r2SCAN+rVV10 gives the reaction TiCl3* → TiCl2* + Cl* (further dissociation; following TiCl4 → TiCl3* + Cl*; the grafted Ti is bonded to seven Co of the surface) on bare Co(0001) (0.84 nm² cell) a QTAIM (Bader) charge of the reacting Co atom at the transition state of 0.11 e, a QTAIM (Bader) charge of the reacting Ti atom at the transition state of 1.53 e and a QTAIM (Bader) charge of the reacting Cl atom at the transition state of -0.61 e.